At the DFT-r2SCAN level, Cr₂P₅O₁₆ in No. 13 shows an energy above hull of 1 meV/atom, a cohesive energy of 5.33 eV/atom and a density of 2.77 g/cm³.

According to r2SCAN+rVV10, KTe₂F₉ in No. 2 has an exfoliation energy without relaxing the layer of 40.0 meV/Å², a layer spacing in the crystal of 8.78 Å and a shortest contact between layers of 2.49 Å.